DFT-r2SCAN predicts that PtAuAg2 (R-3m) (+2.4% uniaxial strain along [0001], other dimensions held) has a ⟨dNN⟩ of 2.841 Å, a shortest Ag–neighbor distance in the first coordination shell of 2.841 Å and a longest Ag–X distance (X = first-shell neighbor) of 2.996 Å.